{"formula": "trigonal VNbCN", "sg": "P3m1, #156", "case": "under biaxial strain of +3% in the (0001) plane", "xc": "DFT (LDA)", "density of states within about 0.2 eV of the Fermi level [states/eV per atom]": 0.595, "mean Fermi velocity [10⁵ m/s]": 3.525, "energy relative to the unstrained cell [meV/atom]": 34.97, "mean in-plane stress, positive in tension [GPa]": 18.64}
{"formula": "tetragonal tin cadmium oxide (SnCdO2)", "sg": "P4/nmm, #129", "xc": "DFT (LDA)", "density of states within about 0.2 eV of the Fermi level [states/eV per atom]": 0.199}
{"formula": "iridium(IV) oxide", "case": "sheet, in-plane strain: +0.5%, biaxial", "xc": "DFT-r2SCAN", "density of states within about 0.2 eV of the Fermi level [states/eV per atom]": 0.857, "energy relative to the unstrained cell [meV/atom]": 1.003, "mean in-plane stress, positive in tension [N/m]": 1.059}
{"formula": "rhombohedral ordered Ge0.5Si1.5C3", "sg": "R3m, #160", "case": "at p = 2 GPa", "xc": "vdW-DF-cx", "remark": "doubtful", "density of states within about 0.2 eV of the Fermi level [states/eV per atom]": 0.175}
{"formula": "rhombohedral SbFeNi2O6", "sg": "R3, #146", "xc": "DFT (LDA)", "density of states within about 0.2 eV of the Fermi level [states/eV per atom]": 0.512, "spin polarisation near the Fermi level [%]": -87.56, "largest spin moment on one atom [μB]": 1.438}
{"formula": "monoclinic TiNbMo2 intermetallic", "sg": "P2/m, #10", "xc": "revPBE", "density of states within about 0.2 eV of the Fermi level [states/eV per atom]": 1.197, "mean Fermi velocity [10⁵ m/s]": 3.704}
{"formula": "orthorhombic cesium mercury selenide (CsHgSe)", "sg": "Cmcm, #63", "xc": "TPSS", "density of states within about 0.2 eV of the Fermi level [states/eV per atom]": 1.158}
{"formula": "monoclinic PtNi2PdGe2Si2", "sg": "Pm, #6", "xc": "DFT-PBEsol", "density of states within about 0.2 eV of the Fermi level [states/eV per atom]": 0.252}